First-principles data

Within r²SCAN molecular dynamics, the recoil ejection of Hf from the surface of surface of amorphous HfO2, initially bare, where 0.8 O per nm² are each replaced by 2 F (kick along the outward normal to the Hf atom, which has 5 Hf-O and 1 Hf-F bonds to the surface and lies 1.08 Å below the highest atom, 1.19 nm² cell at 0 K, one trajectory after a recoil of 19.77 eV, the departing fragment being the kicked atoms with any ligands that hung on them, less any that have broken away) (remark: a learned potential made the glass) is found to have a surface-ward force on the departing fragment at 12.97 fs of 6.10 eV/Å, a surface-ward force on the departing fragment at 23.71 fs of 6.05 eV/Å, a surface-ward force on the departing fragment at 37.94 fs of 4.90 eV/Å, a surface-ward force on the departing fragment at 51.05 fs of 1.01 eV/Å, a surface-ward force on the departing fragment at 67.38 fs of 5.45 eV/Å and a surface-ward force on the departing fragment at 84.94 fs of 9.48 eV/Å.
Within DFT (PBEsol), the band of the O-H stretch of OH bonded to Si (one mode per cell) at the reacting site after the step O-HfCl3* + H → O-HfCl2* + HCl (earlier: HfCl4 binds at O-H and loses Cl as HCl) on α-cristobalite SiO2(101) slab bearing 4.9 single silanols (≡Si-OH) per square nanometer of surface (A_cell = 1.6 nm²) (remark: not checked against measurements; the product may have lower forms) is found to have an absolute IR intensity A per cell (E-field perpendicular to the surface) of 49 km/mol.